DFT results

Q: What does PBEsol give for Al3P2Sb (space group P3m1) (-2.4% uniaxial strain along [11-20])?
A: The lowest ω_opt(Γ) (< 0 if imaginary) is 55.81 cm⁻¹, the Tr(κL)/3 at 300 K is 24.62 W/mK, the phonon thermal conductivity perpendicular to the c-axis at 300 K is 29.99 W/mK, the c-axis lattice thermal conductivity at 300 K is 13.89 W/mK and the orientation-averaged phonon thermal conductivity at 300 K for isotopically pure material is 24.87 W/mK.

Q: What does r2SCAN give for SrMgIn2Al (space group I-4m2)?
A: The unit cell dimension a is 4.602 Å, the lattice parameter c is 12.40 Å, the volumetric mass density is 4.659 g/cm^3 and the average nearest-neighbour interatomic distance is 2.984 Å.